Computed values

* Ta vacancy in a stack of amorphous Al2O3 between TaN(001) electrodes with 4.8 more O per nm², in the electrode's outer plane at interface 1, at a site bonded to 5 N + 1 O, 8.0×10¹³ per cm²: r2SCAN (remark: one site in one model) d_min(O–N) across the vacancy 2.89 Å